[r2SCANh] MgZn5S6 (space group C222, no. 21), in the unit cell of MgCd5S6: calculated smallest direct gap = 2.598 eV